Calculated properties

We ran DD-PBE0 on HSE06 geometries on a S<sub>Si</sub>-Sb<sub>Si</sub> pair in silicon (Si) (charge 0, spin 1/2, about C3v symmetry, nucleus: Si with 4 Si at 2.35 to 2.36 Å, 3.86 Å from the atom with the most spin, mean of 3 alike) (remark: the cell is far too small for this state) and found that its net spin within the atom's Voronoi cell is 0.010 electrons.
When Be on C's site in 4H-SiC (P63mc) (4H polytype, charge +3, spin 1/2, on the quasi-cubic site of C, about C1 symmetry, nucleus: Si with 3 C at 1.82 to 1.89 Å and 1 Be at 2.24 Å, 3.4 Å from the atom with the most spin) is calculated with DD-PBE0 on HSE06 geometries, the net spin within the atom's Voronoi cell is 0.172 electrons.